Calculated properties

| Crystal | Symmetry | System | Method | Result | observed |
|---|---|---|---|---|---|
| Bi12 O20 Sn1 | I23, No. 197 | - | DFT (r2SCAN) | hole effective mass (harmonic mean over directions) 0.913 m0 | - |
| Mn2 Sc1 Si2 | I4/mmm, No. 139 | in the DyMn2Si2 lattice | LDA+U | net spin moment 0.65 Bohr magnetons per atom | - |
| S2 Zr1 | R-3m, No. 166 | under biaxial strain of -1% in the (0001) plane | r2SCAN+D3(BJ) | lattice parameter a 3.637 Å; c-axis lattice parameter 53.21 Å; mass density 3.808 g/cm^3; mean nearest-neighbour distance 2.555 Å; shortest center-to-vertex distance in the S coordination polyhedron 2.555 Å; longest S–neighbour distance in the first coordination sphere 2.555 Å | unstrained S2 Zr1 (phase not stated): density = 3.87 g/cm³ (hexagonal) |
| Al1 N2 Ru1 Ti4 | P-6m2, No. 187 | - | DFT (PBEsol) | formation energy -1.23 eV per atom | - |